When an In atom (with a share of the trapped electrons; neighbours O at 2.10, 2.16 and 2.29 Å; nearest metal Ga at 2.80 Å; 1.72 Å from the defect) at an O vacancy holding one H (charge -1; as H on metal; the missing O was bonded to 1 In, 1 Ga and 1 Zn; nearest metals In at 1.7 Å, Ga at 1.8 Å, Zn at 2.1 Å, Zn at 2.8 Å and Ga at 3.1 Å) in melt-quenched amorphous InGaZnO4 (quench rate 3 K/ps) is calculated with HSE06 on r2SCAN geometries (remark: such values missed their lab check, which had only other elements; a learned potential made the glass; metals trap two of the electrons, and in HSE06 such forms are almost never as stable as charge +1), the ¹¹⁵In nuclear quadrupole coupling constant (C_Q) is -325 MHz and the EFG asymmetry parameter η is 0.38.